DFT results

## Ru-Pd compound RuPd (R-3m, No. 166), 2 + 2 superlattice
DFT (PBE) results
average volume per atom: 14.5 A^3/atom